Calculated properties

SrBi2O4 in C2/m by PET-OMAD-S+D3(BJ) (machine-learned potential) (remark: without LO-TO splitting) -> highest Γ-point phonon frequency 650 cm-1
Ba5S4Se in C2/m by GGA-PBEsol (remark: doubtful) -> electron effective mass 0.42 m₀
Rb3K3TeS2Se3 in R3 by HSE06 -> mass per unit volume 2.942 g/cc, mean nearest-neighbor separation 2.870 Å, unit cell dimension a 9.196 Å, c 18.55 Å, mean Te NN distance 2.586 Å, mean S NN distance 2.280 Å
Sr2IrPtCN in F222 by r²SCAN+SOC (remark: doubtful: the cell and its end members may not have kept one structure) -> ΔH_mix relative to Sr2IrPtN2 (Pmmm) and Sr2IrPtC2 (Pmmm) -52.03 meV/atom
NbZr4Zn3 in P4/mmm by GGA-PBEsol -> elastic stiffness coefficient c33 138.4 GPa, elastic stiffness coefficient c44 64.80 GPa, Hill-averaged Poisson ratio 0.339, longitudinal acoustic velocity (polycrystalline average) 4.836 km/s, vt (polycrystal) 2.386 km/s, θD from elastic constants 302.3 K
BaPb2SnTe4 in P4/mmm by mBEEF -> calculated smallest direct gap 0.970 eV
MgPbSn4Se6 in P2/m, +2.4% shear strain between [001] and [010] by LDA -> E_strained − E_unstrained 2.136 meV/atom, shear stress σs 1.133 GPa
Ta2FeCoPt4 in Cmmm, on the lattice of Ta2FeCoNi4 by r²SCAN -> net spin moment 0.43 Bohr magnetons per atom
ZnAl4As4S in R3m, +0.8% (0001) biaxial strain by AM05 -> calculated smallest direct gap 1.351 eV
Cd5S3Te2 in I-4m2 by r²SCANh -> calculated band gap 1.43 eV [observed: CdS0.6Te0.4 (alloy): optical gap = 1.54 eV (film, direct allowed transition, Tauc plot)]
W8Al3C in P422 by MS2 (remark: doubtful: it includes the strain energy of another functional's geometry) -> formation energy per atom 0.33 eV atom⁻¹
Ga4BNP4 in Cm by LDA (remark: doubtful: it includes the strain energy of another functional's geometry) -> formation energy per atom -0.34 eV atom⁻¹